Simulation summary

With r2SCAN+rVV10, we obtain for manganese chromium telluride (Mn₂CrTe₃) (P6₃/mcm, no. 193) a theoretical band gap of 0.00 eV.
Calculations on sodium lutetium oxide (NaLuO₂) (R3m, no. 160) with HSE06 yield a theoretical band gap of 5.13 eV.
With r²SCAN, we obtain for intermetallic Th₃PaAl₄ (Pm, no. 6) a theoretical band gap of 0.00 eV.
Calculations on CsSrTeCl (P4/nmm, no. 129) with HSE06 yield a theoretical band gap of 2.84 eV.
Calculations on Sr₃SnTeS₇ (P6₃, no. 173) with r2SCANh yield a theoretical band gap of 3.49 eV.
With r2SCAN+U, we obtain for potassium manganese chloride (K₂MnCl₅) (P4/mmm, no. 123) a theoretical band gap of 1.15 eV.
With r²SCAN, we obtain for intermetallic LuPt (Pnma, no. 62) a theoretical band gap of 0.00 eV.
With r²SCAN, we obtain for potassium osmium arsenide (K₂OsAs₂) (Ibam, no. 72) a theoretical band gap of 0.00 eV.
With PBE, we obtain for Na₂SeO₄ (Fddd, no. 70) a theoretical band gap of 3.44 eV.
Calculations on Lu₂O₂Se (I4/mmm, no. 139) with HSE06 yield a theoretical band gap of 2.63 eV.
With optB86b-vdW, we obtain for KTe₂Cl (Cmcm, no. 63) a theoretical band gap of 0.00 eV.
Calculations on thallium actinium sulfide (TlAcS₄) (P4/nbm, no. 125) with HSE06 yield a theoretical band gap of 2.26 eV.
Calculations on mercury tin sulfide (Hg₂SnS₄) (I-4, no. 82) with HSE06 yield a theoretical band gap of 1.68 eV.
Calculations on calcium hafnium oxide (CaHfO₃) (Imma, no. 74) with r2SCANh yield a theoretical band gap of 5.49 eV.
Calculations on KTlTeCl6 (P312) (start: HSE06) with GW (G0W0@HSE06) yield a theoretical band gap of 4.16 eV.
With HSE06, we obtain for potassium tantalum oxide (KTaO₃) (R-3, no. 148) a theoretical band gap of 6.23 eV. As measured, KTaO3 (Pm-3m) has a band gap of 3.4 eV.